First-principles data

formula; system; theory; remark; adsorption energy for molecular (undissociated) adsorption, negative if favourable [eV]
a-HfO2 (6.7 OH/nm²); "trichloro(cyclopentadienyl)hafnium adsorbed on a full inhibitor layer of butanethiol (bound by BuSH + OH* → C4H9S* + H2O; 3.3 per nm²), less one molecule per cell,, 1.19 nm² supercell"; ωB97M-V//r²SCAN+rVV10; "not checked against measurements; one patch of a glass that a learned potential made"; -1.65